Calculated properties

We ran EAM (force field) on a hexagonal PtAg(112̄0) slab [P6̄m2] (5.6 Å thick) and found that its surface energy γ is 1.83 J/m2.
When an orthorhombic TaV(100) slab [Cmmm] (9.6 Å thick) is calculated with DFT (LDA) (remark: doubtful: it includes the strain energy of another functional's geometry), the surface energy γ is 2.69 J/m2.
We ran PET-OMat-S+D3(BJ) (machine-learned potential) on a NaCl-type lutetium mononitride(110) slab (10.1 Å thick) and found that its surface energy γ is 2.89 J/m2.
We ran DFT-r2SCAN on the (10-10) surface of HgTe [P3221] (9.6 Å film) (remark: doubtful: it includes the strain energy of another functional's geometry) and found that its surface energy γ is 0.39 J/m2.
We ran MEAM (force field) on an alpha-TiPt(100) slab (9.3 Å thick) and found that its surface energy γ is 2.51 J/m2.
When a monoclinic HfSnO₄(010) slab [P2₁/m] (7.0 Å thick) is calculated with SevenNet-0+D3(BJ) (machine-learned potential), the surface energy γ is 1.39 J/m2.
We ran DFT-PBEsol on the (110) surface of NbP [I41md] (5.9 Å film) and found that its surface energy γ is 2.49 J/m2.
We ran DFT-PBEsol on an ilmenite-type LN(0001) slab [R3̄] (14.2 Å thick) and found that its surface energy γ is 0.28 J/m2.
When an alpha′-CoFe(110) slab (6.0 Å thick) is calculated with DFT-r2SCAN, the surface energy γ is 2.72 J/m2.
We ran SevenNet-l3i5 (machine-learned potential) on the (001) surface of FeCoNi [P2/m] (12.3 Å film) and found that its surface energy γ is 1.24 J/m2.
We ran DFT-PBE on a tetragonal BaRu₂P₂(101) slab [I4/mmm] (7.6 Å thick) (remark: doubtful: it includes the strain energy of another functional's geometry) and found that its surface energy γ is 1.39 J/m2.
We ran DFT-PBEsol on a monoclinic Ga₅As₄Sb(010) slab [Cm] (6.1 Å thick) and found that its surface energy γ is 0.68 J/m2.
We ran optB88-vdW on a monoclinic WMoSi₄(100) slab [C2/m] (11.8 Å thick) (remark: doubtful: it includes the strain energy of another functional's geometry) and found that its surface energy γ is 2.37 J/m2.
When a monoclinic Al₄PAs₃(010) slab [Cm] (9.9 Å thick) is calculated with rSCAN (remark: doubtful: it includes the strain energy of another functional's geometry), the surface energy γ is 0.80 J/m2.
We ran DFT-r2SCAN on a tetragonal NiAg₂Al₃(110) slab [P4/mmm] (4.2 Å thick) (remark: doubtful: it includes the strain energy of another functional's geometry) and found that its surface energy γ is 1.14 J/m2.
When a Zr₂CSn MAX phase(112̄0) slab [P6₃/mmc] (5.0 Å thick) is calculated with PET-OMAD-S (machine-learned potential), the surface energy γ is 2.07 J/m2.
We ran DFT-PBEsol on a hexagonal NbMoN₂(112̄0) slab [P6̄m2] (5.9 Å thick) and found that its surface energy γ is 2.04 J/m2.
We ran WC on a tetragonal Ti₂Ag(001) slab [I4/mmm] (12.1 Å thick) (remark: doubtful: it includes the strain energy of another functional's geometry) and found that its surface energy γ is 3.11 J/m2.
When the (11-20) surface of InGaAlP3 [P3m1] (4.0 Å film) is calculated with PBE+D3 (remark: doubtful: it includes the strain energy of another functional's geometry), the surface energy γ is 0.73 J/m2.
When the (11-20) surface of Ba2CaF6 [P-3m1] (4.2 Å film) is calculated with DFT-PBEsol, the surface energy γ is 0.36 J/m2.
When a beta-lithium aluminide(110) slab (6.7 Å thick) is calculated with DFT-PBEsol, the surface energy γ is 0.82 J/m2.
When the (100) surface of orthorhombic rhodium germanide (RhGe) [Pnma] (11.3 Å thick) is calculated with optB88-vdW (remark: doubtful: it includes the strain energy of another functional's geometry), the surface energy γ is 2.04 J/m2.
When a fcc copper(110) slab (18.9 Å thick) is calculated with PBE+D3(BJ) (remark: doubtful: it includes the strain energy of another functional's geometry), the surface energy γ is 2.49 J/m2. In the lab, Cu (Fm-3m) shows a mean surface energy of 1.6 J/m² (just below melting point, approximate).
We ran MEAM (force field) on a hcp cobalt(101̄0) slab [P6₃/mmc] (8.6 Å thick) and found that its surface energy γ is 2.12 J/m2. When Co (β (HCP), P63/mmc) is measured, the mean surface energy is 2.1 J/m².
When the (100) surface of Cd2ZnTe3 [I-4m2] (9.1 Å film) is calculated with PBE+D3(BJ) (remark: doubtful: it includes the strain energy of another functional's geometry), the surface energy γ is 0.41 J/m2.
We ran DFT-PBE on the (100) surface of K2PdAs2 [Cmcm] (9.9 Å film) and found that its surface energy γ is 0.35 J/m2.
When a tetragonal LaYSi(100) slab [I4/mmm] (6.7 Å thick) is calculated with PET-MAD-S 1.6 (machine-learned potential), the surface energy γ is 1.06 J/m2.
When a tetragonal NbNO(110) slab [I4₁md] (4.2 Å thick) is calculated with DFT-PBE, the surface energy γ is 1.49 J/m2.
When the (110) surface of zinc-blende CdTe [F-43m] (20.6 Å film) is calculated with DFT-PBEsol, the surface energy γ is 0.27 J/m2.
We ran DFT-PBEsol on the (010) surface of TaW6 [Fmmm] (9.0 Å film) and found that its surface energy γ is 3.46 J/m2.
When the (110) surface of In2PAs [I-42d] (12.9 Å film) is calculated with PET-OMat-S+D3(BJ) (machine-learned potential), the surface energy γ is 0.72 J/m2.
We ran DFT-PBE on a L1₁-ordered PtCu(101̄0) slab (4.7 Å thick) and found that its surface energy γ is 1.74 J/m2.